Calculated properties

At the rev-vdW-DF2 level, Al(CH3CH(CH2)CH3)I adsorbed on Al-terminated D023-ZrAl3(110) shows a shortest bond from adsorbate Al to surface Zr of 2.79 Å, a shortest bond from adsorbate Al to surface Al of 2.87 Å, a shortest bond from adsorbate I to surface Al of 2.77 Å, a Al-C bond length within the adsorbate of 1.99 Å, a longest C-C bond length within the adsorbate of 1.54 Å and a Al-I bond length within the adsorbate of 2.85 Å.